Calculated properties

4-atom Zn cluster on Si(100)-(2×1):H with one H on each dimer atom, lowest-energy geometry found, no chemical reaction with the support | rev-vdW-DF2 (remark: the same calculation in r2SCAN+rVV10 missed its lab check) | binding energy per atom against isolated adatoms (positive if bound): 0.08 eV | energy to detach one atom as an isolated adatom: 0.03 eV | energy per atom relative to the bulk metal: 0.87 eV | binding energy per atom against free atoms (positive if bound): 0.24 eV | energy to split into adsorbed clusters of 2 and 2 atoms: 0.17 eV